Calculated properties

With r2SCAN, we obtain for the (111) interface with fcc Rh below and fcc Ir above (bottom-up, ≤ 0.6% lattice strain, aligned close-packed directions) (remark: this method missed its lab check; an idealized interface; it has moments that may be an artifact) a Wa for Ir over Rh of 4.81 J/m². Calculations on the coincidence interface of NiAl(110) with Ta-terminated WC-type TaN(0001) (matched at 13:20 surface cells, rotated by 16.1°, TaN strained by 1.5% and -0.6%) with RPBE (remark: the same calculation in r2SCAN missed its lab check; an idealized interface) yield a work of adhesion, Wad of 3.55 J/m². Calculations on the Ru(0001)/PtSi(010) junction between hcp Ru and MnP-type PtSi (bottom-up sequence, lattice matching 16:3 (surface cells), largest strain 2.5%, in-plane rotation of close-packed rows 8° per successive crystal) with PBEsol (remark: the same calculation in r2SCAN missed its lab check; an idealized interface; a lower structure may exist) yield a Wad of the Ru/PtSi interface with Ru below of 3.75 J/m². Calculations on the contact between hcp Os(0001) (bottom) and fcc Cu(111) (top) (bottom-up sequence, lattice matching 13:16 (surface cells), largest strain 1.2%, in-plane rotation of close-packed rows 14° per successive crystal) with RPBE (remark: the same calculation in r2SCAN missed its lab check; an idealized interface) yield a Wa for Cu over Os of 2.84 J/m². With r2SCAN, we obtain for the bcc Mo(110) / Ti-terminated Mn5Si3-type Ti5Si3(10-10) junction (listed from the bottom up, matched at 11:2 surface cells, strained by up to 1.1%, each crystal's close-packed rows turned from the last one's by 8°) (remark: this method missed its lab check; an idealized interface) a Wad of the Mo/Ti₅Si₃ interface with Mo below of 4.10 J/m². With PBEsol, we obtain for the hcp Ti(0001) / hcp Ru(0001) junction (the lowest in energy of 3 small samples, listed from the bottom up, matched at 13:16 surface cells, strained by up to 1.1%, each crystal's close-packed rows turned from the last one's by 14°, with about 50% of the atoms exchanged at random between the two interfacial planes) (remark: the same calculation in r2SCAN missed its lab check; the mixing is imposed, and needn't be stable) an adhesion work Wa of Ru on underlying Ti, inclusive of the demixing energy of 6.09 J/m². With r2SCAN, we obtain for the coincidence interface of Ir(111) with bcc Ta(110) (6:5 surface unit cells, twist angle 19.5°, in-plane strain in Ta of 0.8% and -1.3%) (remark: this method missed its lab check; an idealized interface) a work of adhesion, Wad of 5.70 J/m². With PBEsol, we obtain for the (110)_bcc//(111)_fcc W/Rh interphase boundary (bottom-up sequence, lattice matching 5:6 (surface cells), largest strain 1.9%, in-plane rotation of close-packed rows 19° per successive crystal) (remark: the same calculation in r2SCAN missed its lab check; an idealized interface; a lower structure may exist) a Wa for Rh over W of 5.49 J/m². With RPA, we obtain for Ru(0001) under a methylated silica monolayer that faces it with 4 methyl groups per Si8O12 cell (as a model for low-κ dielectrics) (remark: not checked against measurements; an idealized interface; sensitive to the k-points) a work of adhesion, Wad of 0.116 J/m². Calculations on the D513 Ni2Al3(11-20) / 7 atomic planes of Ta-terminated rock-salt TaN(111) / D513 Ni2Al3(11-20) junction (listed from the bottom up, matched at 4:16:4 surface cells, strained by up to 2.1%, close-packed rows parallel) with r2SCAN (remark: this method missed its lab check; an idealized interface) yield a work of adhesion at the upper TaN/Ni₂Al₃ interface of 3.98 J/m². Calculations on the coincidence interface of Mo(110) with Ru(0001) (15:16 surface unit cells, twist angle 24.7°, in-plane strain in Ru of 3% and 0.9%) with PBEsol (remark: the same calculation in r2SCAN missed its lab check; an idealized interface) yield a work of adhesion, Wad of 5.21 J/m². With r2SCAN, we obtain for the coincidence interface of Al-terminated θ-CuAl2(001) with N-terminated WC-type TaN(0001) (commensurate 3:15 interface supercell, rotated 15°, TaN strained 0.1%/-3.7%) (remark: this method missed its lab check; an idealized interface; the partner is strained, as a thick film wouldn't be; a lower structure may exist; the parted face is only metastable) a work of adhesion, Wad of 4.92 J/m² and a W_sep, each face keeping its interfacial atoms of 5.45 J/m². Calculations on the coincidence interface of Si-terminated CoSi2(111) with N-terminated wurtzite AlN(000-1) (matched at 9:13 surface cells, rotated by 13.9°, AlN strained by 0.7% and 0.7%) with RPBE (remark: the same calculation in r2SCAN missed its lab check; an idealized interface; depends a little on the partner's thickness) yield a work of adhesion, Wad of 2.67 J/m². With PBEsol, we obtain for the B1 TiC (001)–FCC Ir (111) contact (bottom-up sequence, lattice matching 11:16 (surface cells), largest strain 1%, in-plane rotation of close-packed rows 4° per successive crystal) (remark: the same calculation in r2SCAN missed its lab check; an idealized interface) a work of adhesion of Ir on TiC of 3.23 J/m². Calculations on the (111) interface with fcc Ag below and fcc Cu above (bottom-up sequence, lattice matching 3:4 (surface cells), largest strain 0.3%, in-plane rotation of close-packed rows 30° per successive crystal) with PBEsol (remark: the same calculation in r2SCAN missed its lab check; an idealized interface) yield a Wa for Cu over Ag of 2.21 J/m². With r2SCAN, we obtain for the bcc Mo(110) / Lu-terminated C15 Al2Lu(111) junction (layers bottom-up, 14:4 surface cells, max. strain 2.9%, close-packed directions parallel) (remark: this method missed its lab check; an idealized interface; it has moments that may be an artifact) a Wad of the Mo/Al₂Lu interface with Mo below of 2.95 J/m². With RPBE, we obtain for the (111) interface with fcc Cu below and fcc Ir above (lowest in energy among 3 small supercells, in bottom-up order, commensurate at 13:12 surface cells, at most 1.7% strain, 16° relative rotation of close-packed rows, roughly 50% of atoms randomly interchanged between the two interfacial monolayers) (remark: the same calculation in r2SCAN missed its lab check; the mixing is imposed, and needn't be stable) an adhesion work Wa of Ir on underlying Cu, inclusive of the demixing energy of 2.27 J/m². With PBEsol, we obtain for the junction with 4 atomic layers of NaCl-type TaN(001) sandwiched between bcc Mo(110) electrodes (bottom-to-top order, 7:5:7 commensurate interface supercell (surface cells per layer), max. strain 0.9%, layer-to-layer twist of close-packed rows 9°, then 9°) (remark: the same calculation in r2SCAN missed its lab check; an idealized interface) a work of adhesion per unit area of the upper Mo to the TaN of 3.59 J/m². Calculations on the all-bcc Mo(110)/W(110)/Mo(110) junction with 4 atomic layers of W (bottom-up, ≤ 0.4% lattice strain, aligned close-packed directions) with PBEsol (remark: the same calculation in r2SCAN missed its lab check; an idealized interface) yield a Dupré work of adhesion of the W/upper Mo interface of 6.70 J/m². Calculations on the coincidence interface of W(110) with N-terminated TiN(111) (commensurate 14:13 interface supercell, rotated 0.8°, TiN strained 0.8%/-2.2%) with r2SCAN+rVV10 (remark: the same calculation in r2SCAN missed its lab check; an idealized interface) yield a work of adhesion, Wad of 5.35 J/m² and a W_sep, each face keeping its interfacial atoms of 5.69 J/m². With PBEsol, we obtain for the fcc Rh(111) / C11b MoSi2(110) junction (listed from the bottom up, matched at 3:1 surface cells, strained by up to 1.6%, close-packed rows parallel) (remark: the same calculation in r2SCAN missed its lab check; an idealized interface) a Wad of the Rh/MoSi₂ interface with Rh below of 4.94 J/m². Calculations on the fcc Cu(111) / D513 Cu2Al3(11-20) junction (listed from the bottom up, matched at 20:3 surface cells, strained by up to 1.6%, each crystal's close-packed rows turned from the last one's by 13°) with r2SCAN (remark: this method missed its lab check; an idealized interface) yield a Wad of the Cu/Cu₂Al₃ interface with Cu below of 2.49 J/m². Calculations on the hcp Ru(0001) / 3 atomic planes of Ta-terminated rock-salt TaN(111) / CsCl-type NiAl(110) junction (bottom-to-top order, 21:16:11 commensurate interface supercell (surface cells per layer), max. strain 2.9%, layer-to-layer twist of close-packed rows 11°, then 11°) with r2SCAN (remark: this method missed its lab check; an idealized interface) yield a work of adhesion of the interface between the lower Ru and the TaN layer of 5.65 J/m² and a work of adhesion at the upper TaN/NiAl interface of 4.17 J/m². With r2SCAN, we obtain for the coincidence interface of Al-terminated θ-CuAl2(001) with two sheets of graphene (3:20 surface unit cell match, twist angle 15°, graphene strain 3.5% and -0.4%) (remark: this method missed its lab check; an idealized interface; the partner is strained, as a thick film wouldn't be; a lower structure may exist) a work of adhesion, Wad of 0.07 J/m².